Computed values

Calculations on monoclinic BiGd3O3 [No. 12] with r²SCAN yield a mass per unit volume of 8.81 g/cm³, a decomposition energy ΔEd (compound minus competing phases) of 8 meV/atom and an E_coh of 6.23 eV atom⁻¹.
Calculations on rhombohedral PtMgO3 [No. 161] with r²SCAN yield a mass per unit volume of 8.46 g/cm³, a decomposition energy ΔEd (compound minus competing phases) of 21 meV/atom and an E_coh of 4.76 eV atom⁻¹.
Calculations on rhombohedral Bi3O3S [No. 148] with r²SCAN yield a mass per unit volume of 8.31 g/cm³, a decomposition energy ΔEd (compound minus competing phases) of 124 meV/atom, an E_coh of 3.54 eV atom⁻¹ and a Fermi-level density of states of 0.25 per eV per atom.
With r²SCAN, we obtain for Sr3B2S6 [C2/c] a mass per unit volume of 3.07 g/cm³, a decomposition energy ΔEd (compound minus competing phases) of -17 meV/atom and an E_coh of 4.84 eV atom⁻¹.
With r²SCAN, we obtain for orthorhombic gadolinium nickelate [No. 62] a mass per unit volume of 8.16 g/cm³, a decomposition energy ΔEd (compound minus competing phases) of -68 meV/atom and an E_coh of 5.90 eV atom⁻¹.
Calculations on Y2Ge2O7 [P43212] with r²SCAN yield a mass per unit volume of 5.01 g/cm³, a decomposition energy ΔEd (compound minus competing phases) of 8 meV/atom and an E_coh of 6.11 eV atom⁻¹.
Calculations on rock-salt barium selenide [No. 225] with r²SCAN yield a mass per unit volume of 4.89 g/cm³ and an E_coh of 4.67 eV atom⁻¹. As measured, BaSe (Fm-3m) has a density of 4.937 g/cm³ and a cohesive energy of 186 kcal/mol (six-coordinate structure).
Calculations on monoclinic ScCu2ErTe4 [No. 10] with r²SCAN+rVV10 yield a mass per unit volume of 6.67 g/cm³ and a decomposition energy ΔEd (compound minus competing phases) of 29 meV/atom.
Calculations on trigonal Cd2SrSb2 [No. 164] with r²SCAN+rVV10 yield a mass per unit volume of 6.11 g/cm³, a decomposition energy ΔEd (compound minus competing phases) of -60 meV/atom and an E_coh of 2.68 eV atom⁻¹.
With r²SCAN+rVV10, we obtain for tetragonal InNbRh2 [No. 139] a mass per unit volume of 10.81 g/cm³, a decomposition energy ΔEd (compound minus competing phases) of -20 meV/atom, an E_coh of 5.80 eV atom⁻¹ and a Fermi-level density of states of 0.48 per eV per atom.
Calculations on rhombohedral Ni9Hf2Mg [No. 166] with r²SCAN yield a mass per unit volume of 10.18 g/cm³, a decomposition energy ΔEd (compound minus competing phases) of 59 meV/atom, an E_coh of 5.01 eV atom⁻¹ and a Fermi-level density of states of 0.65 per eV per atom.
Calculations on monoclinic Pt3K2O8 [No. 12] with r²SCAN yield a mass per unit volume of 6.65 g/cm³, a decomposition energy ΔEd (compound minus competing phases) of 16 meV/atom, an E_coh of 4.10 eV atom⁻¹ and a Fermi-level density of states of 0.08 per eV per atom.
Calculations on tetragonal Ca2SbH [No. 129] with r²SCAN+rVV10 yield a mass per unit volume of 3.74 g/cm³, a decomposition energy ΔEd (compound minus competing phases) of 16 meV/atom and an E_coh of 3.46 eV atom⁻¹.
With r²SCAN, we obtain for orthorhombic Cu3BaO4 [No. 65] a mass per unit volume of 5.45 g/cm³, a decomposition energy ΔEd (compound minus competing phases) of 11 meV/atom and an E_coh of 4.44 eV atom⁻¹.
With r²SCAN, we obtain for Sr2H3I [P-3m1] a mass per unit volume of 4.25 g/cm³, a decomposition energy ΔEd (compound minus competing phases) of 2 meV/atom and an E_coh of 2.99 eV atom⁻¹.
Calculations on hcp Ru [P63/mmc] with r²SCAN yield a mass per unit volume of 12.44 g/cm³, an E_coh of 6.30 eV atom⁻¹ and a Fermi-level density of states of 0.773 per eV per atom. As measured, it has a density of 12.1 g/cm³ (hcp) and a cohesive energy of 154 kcal/mol, or 6.68 eV per atom (300 K).
With r²SCAN+rVV10, we obtain for TiGeO4 [P-421m] a mass per unit volume of 5.21 g/cm³, a decomposition energy ΔEd (compound minus competing phases) of 46 meV/atom and an E_coh of 5.99 eV atom⁻¹.
With r²SCAN+U, we obtain for triclinic GeVO5P [No. 2] a mass per unit volume of 3.91 g/cm³ and a decomposition energy ΔEd (compound minus competing phases) of 45 meV/atom.
Calculations on La2Pt4In3 [Cmce] with r²SCAN yield a mass per unit volume of 12.01 g/cm³, a decomposition energy ΔEd (compound minus competing phases) of 31 meV/atom, an E_coh of 5.14 eV atom⁻¹ and a Fermi-level density of states of 0.50 per eV per atom.
With r²SCAN, we obtain for Zr10AlSb6 [P-31m] a mass per unit volume of 7.44 g/cm³, an E_coh of 5.24 eV atom⁻¹ and a Fermi-level density of states of 0.497 per eV per atom.
Calculations on trigonal Be2MgAs2 [No. 164] with r²SCAN+rVV10 yield a mass per unit volume of 4.05 g/cm³, a decomposition energy ΔEd (compound minus competing phases) of -62 meV/atom and an E_coh of 3.59 eV atom⁻¹.
Calculations on corundum-type indium sulfide with r²SCAN yield a mass per unit volume of 4.85 g/cm³, a decomposition energy ΔEd (compound minus competing phases) of 21 meV/atom and an E_coh of 3.48 eV atom⁻¹. In experiments on In2S3 (I41/amd), the cohesive energy is 3.45 eV per atom (heats of formation). In experiments on In2S3 (β, I41/amd), the density is 4.61 g/cm³.
Calculations on orthorhombic RuMgO4 [No. 63] with r²SCAN yield a mass per unit volume of 4.05 g/cm³, a decomposition energy ΔEd (compound minus competing phases) of 119 meV/atom and an E_coh of 4.75 eV atom⁻¹.
Calculations on Sn2SeBr2 [R-3m] with optB86b-vdW yield a mass per unit volume of 5.08 g/cm³ and a decomposition energy ΔEd (compound minus competing phases) of 32 meV/atom.